Formula & Space group & Method & Lattice constant a [Å] & b [Å] & c-axis lattice parameter [Å] & Volumetric mass density [g/cm³] & Nearest-neighbor distance averaged over all atoms [Å] & Smallest first-neighbour distance of titanium [Å] \\
\hline
HfTi$_2$O$_6$ & C222 & DFT (PBE) & 5.808 & 10.34 & 6.468 & 3.166 & 1.832 & 1.816 \\